Q: What does TASK give for BaBi2O6 [P-31m]?
A: The me* is 0.62 mₑ.

Task: estimate the r2SCAN+D3(BJ) result for InGaS3 [Cmc2_1] (ε_biax = +2.4% in the (010) plane, all other strains zero).
Answer: me* 0.23 mₑ